r2SCAN+rVV10 predicts that hafnium titanium chromium nitride (Hf₂TiCrN₄) [I-4m2] has a net magnetic moment of 0.36 μB/atom.
DFT (r2SCAN) gives a (1 0 0)-oriented surface of Y-Ti-Ga compound YTi₂Ga₂ [I4/mmm] (thickness t = 4.0 Å) a net magnetic moment of 0.64 μB/atom.
DFT-PBEsol gives Fe7Co2 [P-3m1] a bulk modulus of 212 GPa.
DFT (LDA) predicts that Sn12GeSiO16 [P3m1] has a calculated widest gap near the Fermi level of 1.745 eV and a calculated gap between filled and empty levels of 1.745 eV.
DFT (r2SCAN) predicts that a (11-20)-oriented surface of francium ruthenium fluoride (FrRuF₆) [R-3m] (thickness t = 8.1 Å) has a largest spin moment on one atom of 1.825 μB.
DFT (LDA) predicts that a (11-20)-oriented surface of indium copper cobalt antimonide (In₃Cu₂Co₂Sb₃) [P3m1] (thickness t = 4.1 Å) has a density of states within about 0.2 eV of the Fermi level of 0.768 states/eV per atom.
r2SCAN+D3(BJ)-ATM predicts that neutral V_Mg (next to 12 Mg) in Mg-In compound Mg₇In [Fm-3m] (cell size N_atoms = 64) has a density of states within about 0.4 eV of the Fermi level of 0.388 states/eV per atom.
MACE-MPA-0 (machine-learned potential) gives cobalt tungsten silicide (Co₂WSi₂) [I4/mmm] a shear modulus (Hill average) of 58.75 GPa, a Young's modulus (Hill average) of 164.4 GPa, an elastic constant C11 of 293.9 GPa, an elastic constant C12 of 284.9 GPa, an elastic constant C13 of 216.1 GPa and an elastic constant C33 of 421.2 GPa.
DFT-PBEsol predicts that Lu_La in lanthanum nickel copper germanide (La₂NiCuGe₂) [P-6m2] (sublattice concentration 1/8) has a substitution energy of 0.22 eV.
MS2 gives a film, in (10-10) orientation, of CdSe (cadmium(II) selenide) (~11 Å thick, outermost Se replaced by Te) an electron affinity of 4.19 eV.
DFT-PBEsol predicts that neutral Pt_Co (next to 6 Co and 6 Ni) in Co-Pt-Ni compound Co₂PtNi₃ [C2/m] (cell size N_atoms = 36) has a density of states within about 0.4 eV of the Fermi level of 1.238 states/eV per atom, a spin polarisation near the Fermi level of -58.69 %, a net spin moment of the cell of 33.47 μB and a largest spin moment on one atom of 1.834 μB.
HISS predicts that neutral V_Ta (8-fold site) in Ta₅Si₃N [P6₃/mcm] (cell size N_atoms = 36) has a density of states within about 0.4 eV of the Fermi level of 0.298 states/eV per atom.
r2SCAN+SOC predicts that neutral V_Y in barium yttrium zinc germanide (BaYZn₂Ge₂) [P6₃/mmc] (cell size N_atoms = 36) has a density of states within about 0.4 eV of the Fermi level of 0.399 states/eV per atom.
DFT (r2SCAN) predicts that a (0 1 0)-oriented surface of Pd-Zn compound PdZn₅ [Amm2] (thickness t = 5.6 Å) has a surface energy of 0.96 J/m2.
PET-OMAD-S (machine-learned potential) gives Li_Au in Zr-Au-Al compound ZrAuAl₂ [P4/mmm] (sublattice concentration 1/8) a substitution energy of 1.00 eV.
hybrid DFT (HSE06) predicts that a (1 1 1)-oriented surface of Rh-Ga compound Rh₃Ga [Pm-3m] (thickness t = 6.6 Å) has a calculated band gap of 0.00 eV.
hybrid DFT (HSE06) predicts that L12 Fe₃Ga [Pm-3m] has a density of states within about 0.4 eV of the Fermi level of 0.383 states/eV per atom, a spin polarisation near the Fermi level of -43.15 % and a largest spin moment on one atom of 2.828 μB. When Fe3Ga (Fm-3m) is measured, the ordered moment is 1.5 μB (for Fe, 298 K, site A).
DFT (r2SCAN) gives Cd_In in scandium indium oxide (Sc₆In₂O) [Fm-3m] (sublattice concentration 1/8) a density of states within about 0.4 eV of the Fermi level of 1.007 states/eV per atom.
DFT-PBEsol predicts that a neutral O interstitial in PbFe2HfO6 [Amm2] (30-atom cell) (remark: not the ground state) has a largest shift of a host atom of 1.233 Å.
SCAN gives beryllium mercury telluride (BeHg₅Te₆) [Cm] (remark: doubtful: it includes the strain energy of another functional's geometry) a formation energy of -0.19 eV/atom.
hybrid DFT (HSE06) predicts that the (110) surface of Sc4PdIn3 [P4/mmm] (4.6 Å film) has a work function of 3.57 eV.
r2SCAN-L gives zirconium ruthenium carbide (ZrRu₃C) [Pm-3m] a density of states within about 0.4 eV of the Fermi level of 0.346 states/eV per atom.
HSEsol predicts that a (0 1 0)-oriented surface of TeSe [P2₁2₁2₁] (thickness t = 13.1 Å) has a calculated band gap of 0.00 eV. Experimentally, bulk Se0.5Te0.5 (alloy, P3121) has an optical gap of 0.75 eV (approximate, nominal composition, optical absorption).
mBEEF gives a film, in (0001) orientation, of Mg-Y-Sc compound Mg₃YSc₃ (≈13-Å-thick layer, indices in the ordered crystal's lattice basis) a work function of 3.80 eV.